Formula; Space group; Functional; Result
Mn₂Nb₃V; P4/mmm, No. 123; r2SCAN; "perceptual lightness L* 81; CIELAB a* (+ red, − green) 0.00; color parameter b* 1; CIELAB chroma C* 1"
Ag₂CoF₈Tl; P2/m, No. 10; r2SCAN+U; "electron occupation of the 6s subshell per thallium atom 0.7; barycentre of the filled part of the Tl 6s band referenced to the valence band edge Ev -6.65 eV; electron occupation of the 6p subshell per thallium atom 0.5; barycentre of the filled part of the Tl 6p band referenced to the valence band edge Ev -4.71 eV; electron occupation of the 4d subshell per silver atom 9.9; barycentre of the filled part of the Ag 4d band referenced to the valence band edge Ev -0.81 eV"